formula  space group  theory  V/N [A^3/atom]
BaCoN  Pnma  DFT-r2SCAN  20.8
HfGaN  I4/mmm, #139  DFT-r2SCAN  16.9
Ti3WN6  Fdd2  DFT-r2SCAN  11.0
Cr2GeTe3  P2_1/m, #11  r2SCAN+rVV10  25.1
Sn3S5  P-1, #2  r2SCAN+rVV10  24.8
V5O12  P21/c  r2SCAN+U  14.7
Zn3MgSe4  I-42m, #121  DFT-HSE06  23.9
PtCs2I4Cl2  P4_2/mnm, #136  DFT-r2SCAN  39.7